Computed values

TiVWC3 in P-6 by PET-OMat-S (machine-learned potential) => C44 108.6 GPa, ν_H 0.281, speed of sound (longitudinal, polycrystalline) 7.493 km s⁻¹, transverse elastic wave velocity in the polycrystal 4.137 km s⁻¹, elastic Debye temperature θ_D 634.5 K
ZnRh2Ir in I4/mmm by SevenNet-0 (machine-learned potential) (remark: doubtful: it relaxed to a cell whose proportions differ from the given one's by over 8%) => C44 101.5 GPa, ν_H 0.429, speed of sound (longitudinal, polycrystalline) 4.550 km s⁻¹, transverse elastic wave velocity in the polycrystal 1.605 km s⁻¹, elastic Debye temperature θ_D 223.9 K
YZr2Cu in P4mm by MACE-MPA-0 (machine-learned potential) => C44 40.41 GPa, ν_H 0.282, speed of sound (longitudinal, polycrystalline) 4.345 km s⁻¹, transverse elastic wave velocity in the polycrystal 2.393 km s⁻¹, elastic Debye temperature θ_D 281.7 K
In2BiCsBr6 in R3 by WC => C44 3.74 GPa
ordered In0.4Ga0.2Al0.4Sb in I-4m2 by PET-MAD-S 1.6 (machine-learned potential) => C44 31.33 GPa, ν_H 0.282, hardness (Vickers, empirical estimate) 3.577 GPa, speed of sound (longitudinal, polycrystalline) 3.922 km s⁻¹, transverse elastic wave velocity in the polycrystal 2.161 km s⁻¹, elastic Debye temperature θ_D 227.1 K
CuNiTi4 in P4/mmm by PET-OMat-S (machine-learned potential) => C44 82.22 GPa, ν_H 0.317, speed of sound (longitudinal, polycrystalline) 5.861 km s⁻¹, transverse elastic wave velocity in the polycrystal 3.033 km s⁻¹, elastic Debye temperature θ_D 409.5 K
Cd2BeSe3 in P3m1 by PET-OMAD-S (machine-learned potential) => C44 17.65 GPa, ν_H 0.347, speed of sound (longitudinal, polycrystalline) 3.886 km s⁻¹, transverse elastic wave velocity in the polycrystal 1.883 km s⁻¹, elastic Debye temperature θ_D 217.8 K
AgLaO in P4/nmm by HSE06 => C44 13.45 GPa, ν_H 0.314, speed of sound (longitudinal, polycrystalline) 3.683 km s⁻¹, transverse elastic wave velocity in the polycrystal 1.919 km s⁻¹, elastic Debye temperature θ_D 229.1 K
HfScS in P4/nmm by SevenNet-0 (machine-learned potential) => C44 23.23 GPa, ν_H 0.361, speed of sound (longitudinal, polycrystalline) 4.293 km s⁻¹, transverse elastic wave velocity in the polycrystal 2.004 km s⁻¹, elastic Debye temperature θ_D 250.5 K
RuMoWV in F-43m by r²SCAN => C44 114.9 GPa, ν_H 0.312, speed of sound (longitudinal, polycrystalline) 6.019 km s⁻¹, transverse elastic wave velocity in the polycrystal 3.147 km s⁻¹, elastic Debye temperature θ_D 428.4 K
AgRuBa2C in P4/mmm by PBEsol => C44 9.83 GPa, direction-averaged Drude plasma frequency 3.883 eV, Drude plasma frequency for light polarized in the basal plane 1.917 eV, intraband plasma energy for polarisation parallel to the c axis 6.155 eV, ⟨ρλ⟩ (orientational average) 17.57 10⁻¹⁶ Ω m², basal-plane ρλ 55.65 10⁻¹⁶ Ω m²
NiCuLaGe2 in I-4m2 by PET-OMat-S (machine-learned potential) => C44 51.93 GPa, ν_H 0.289, speed of sound (longitudinal, polycrystalline) 4.647 km s⁻¹, transverse elastic wave velocity in the polycrystal 2.532 km s⁻¹, elastic Debye temperature θ_D 321.5 K